First-principles data

monoclinic Hg7S2Se2Te3 (C2/m); MS1; near-Fermi-level density of states (DOS, window half-width ≈ 0.4 eV): 0.413 states/eV per atom
tetragonal Ta3NbPd4 intermetallic (I4/mmm); r2SCAN+D3(BJ)-ATM+SOC; mean atomic volume: 16 Å³ per atom
rhombohedral Pb2SnBr6 (lead tin bromide) (R-3m), at 1 GPa; DFT (LDA) (remark: without LO-TO splitting); maximum zone-center phonon frequency (no LO-TO splitting): 167 cm⁻¹
hexagonal BaTiAs2 (barium titanium arsenide) (P63/mmc); hybrid DFT (HSE06); softest optical mode frequency at q = 0 (negative if unstable): 66.54 cm⁻¹
Ca2Pd3Ga (R-3m); RPA@r2SCAN; ΔEf: -0.8 eV per atom
SrCaPt2Cd (Imm2); DFT (PBEsol); mean atomic volume: 23 Å³ per atom
cubic CaTiF6 (calcium titanium fluoride) (Fm-3m); DFT (PBEsol); ΔEf: -3.7 eV per atom
rhombohedral Ti3SeS5 (R3); r2SCAN+D3(BJ); mean atomic volume: 20 Å³ per atom
monoclinic MoSSe (Cm); r2SCAN+rVV10; lattice parameter a: 12.94 Å; cell parameter along the b axis: 3.241 Å; c-axis length: 9.805 Å; ρ: 5.913 g/cm³; average nearest-neighbor distance ⟨dNN⟩: 2.441 Å; ∠(a, c) of the conventional cell: 122.0 deg
monoclinic Al2S2IBr (Cm); rVV10; bulk modulus K: 18 GPa
TlMnF6 (R-3); PBEsol+SOC; net spin moment: 0.5 μ_B/atom
InGaZnO4 (R3m), -3% biaxial strain in the (11-20) plane; DFT (r2SCAN); out-of-plane strain normal to (11-20): 3.472 %
tetragonal TiAg5 intermetallic (P4/mmm); DFT (PBEsol); mean atomic volume: 17 Å³ per atom
rhombohedral Al5P2AsSb2 (R3m); hybrid DFT (HSE06); calculated band gap: 1.0 eV
orthorhombic Mo2CoB2 (molybdenum cobalt boride) (Immm), +1% biaxial strain in the (001) plane; HISS; calculated band gap: 0.0 eV
rhombohedral AlGa7As7Sb (R3m); PET-MAD-S 1.6+D3(BJ) (machine-learned potential); ΔEf: -0.4 eV per atom